Computed values

| Crystal | Symmetry | Functional | Mass per unit volume [g/cm^3] | Cohesive energy of the solid [eV/atom] | Electronic density of states at the Fermi level N(E_F) [per eV per atom] |
|---|---|---|---|---|---|
| K2Au | Fm-3m, no. 225 | DFT-r2SCAN | 3.65 | 1.89 | 0.60 |